hybrid DFT (HSE06) predicts that orthorhombic magnesium gallate (MgGa2O4) in Cmcm, orthorhombic has a formation energy per atom of -2.12 eV atom⁻¹.
SevenNet-0+D3(BJ) (machine-learned potential) gives monoclinic Mg3LiKO4 in Cm, monoclinic a formation energy per atom of -2.37 eV atom⁻¹.
DFT (PBEsol) gives hexagonal RhLaP in P63/mmc, hexagonal a formation energy per atom of -1.27 eV atom⁻¹.
DFT (PBEsol) gives BaGaInS4 in P4/nbm a formation energy per atom of -1.13 eV atom⁻¹.